First-principles data

| Compound | Space group | Functional | Electronic density of states near the Fermi level (within about 0.4 eV) [states/eV per atom] |
|---|---|---|---|
| Zr2TaIr | Cmmm | BEEF-vdW | 0.939 |
| fluorite-type CuAl2 | Fm-3m | r2SCAN+SOC | 0.274 |